{"formula": "OH-terminated amorphous SiO₂ (4.1 OH nm⁻²)", "case": "surface Si atom (bonded to 3 O, and to O of the adsorbate; 1.3 Å below the adsorbate-free surface's top heavy atom) beside reacted butanal (inserted into a surface Si-O bond), coverage 0.69 per nm²", "xc": "r²SCAN+rVV10", "remark": "one small patch, and a learned potential made the glass; the surface is metastable, as it has a lower form; other products may be lower", "minimum Si–O bond length [Å]": 1.59, "d_max(Si–O) [Å]": 1.64, "Si(surface)-O(adsorbate) bond distance [Å]": 1.63}